Calculations on MnSrNa$_2$P$_2$O$_8$ (space group P-3m1) (on the lattice of Na2BaMnP2O8) with HLE16 yield a magnetic moment per atom of 0.36 μB per atom.